formula, space group, case, theory, remark, result
SiTeV, P4/nmm, "2D sheet, 3-layer slab", HSE06+D3(BJ), -, N(E) within ~0.2 eV of EF 0.399 states/eV per atom
AgPtY2, P4/mmm, "(110) slab, t_film = 9.9 Å", hybrid DFT (HSE06), -, electron work function 3.1 eV
OSrTeZn, P63mc, "(11-20) slab, t_film = 4.2 Å", r2SCAN+D4, -, conduction band minimum below the vacuum level 1.9 eV
BaPdSr3, Cmc21, -, DFT (PBEsol), -, lattice constant a 8.541 Å; unit cell dimension b 14.95 Å; cell parameter along the c axis 7.087 Å; volumetric mass density 3.719 g/cc; average nearest-neighbor distance 2.990 Å; closest atom–atom distance 2.968 Å
AuPd2V, R3m, "(11-20) slab, t_film = 8.3 Å", MACE-MPA-0 (machine-learned potential), -, surface formation energy 1.4 J/m^2
AlO6RuSr, P312, "(11-20) slab, t_film = 10.0 Å", DFT (r2SCAN), doubtful, ionization energy 6.2 eV
AuInZr, P63/mmc, "(11-20) slab, t_film = 7.2 Å", DFT (PBEsol), -, calculated band-gap energy 0.0 eV
Cu8Se, I4/mmm, "(100) slab, t_film = 3.9 Å", DFT (LDA), "doubtful: the cells may differ in a second way, such as a distortion that only some of them made, so their differences needn't come from the stated change", electron work function 4.1 eV